Computed values

Q: What does PBE give for SnHfO4 (Cmmm) (on the lattice of SnGeO4) (remark: without LO-TO splitting)?
A: The highest optical phonon frequency at Γ is 919 1/cm.

Q: What does PBE give for Na2HgO2 (I4/mmm) (+1.6% biaxial strain in the (001) plane) (remark: without LO-TO splitting)?
A: The highest optical phonon frequency at Γ is 600 1/cm.

Task: estimate the LDA result for hexagonal InGaO3 (P63/mmc) (remark: without LO-TO splitting).
Answer: highest optical phonon frequency at Γ 673 1/cm

Task: estimate the PBE result for CsPbCl2Br (P4/mmm) (-3% uniaxial strain along [100]) (remark: without LO-TO splitting).
Answer: highest optical phonon frequency at Γ 151 1/cm